Calculated properties

Sc2SeO6 [P321] by r²SCAN → high-frequency edge of the phonon DOS 805 1/cm, frequency of the uppermost LO branch as q → 0 794 1/cm, phonon band center 411 1/cm, Debye temperature Θ_D based on the mean phonon frequency ⟨ω⟩ 789 K, largest gap in the vibrational density of states (VDOS) 15 1/cm, zero-point energy (ZPE) 76.5 meV/atom
marcasite iron(II) disulfide by r²SCAN → high-frequency edge of the phonon DOS 460 1/cm, phonon band center 324 1/cm, Debye temperature Θ_D based on the mean phonon frequency ⟨ω⟩ 622 K, largest gap in the vibrational density of states (VDOS) 0 1/cm, zero-point energy (ZPE) 60.3 meV/atom, heat capacity per unit mass at constant volume and 298 K 0.507 J g⁻¹ K⁻¹; vs expt.: FeS2 (Pa-3): Debye temperature = 645 K (calorimetric, from T^3 region of heat capacity)